Simulation summary

tetragonal NiOsZr$_6$ in I4/mmm, tetragonal by MACE-MPA-0 (machine-learned potential) → average volume per atom 20.2 Å^3/atom
Fe3Pd3Pt2Ni2 in Pm by EAM (force field) → average volume per atom 12.8 Å^3/atom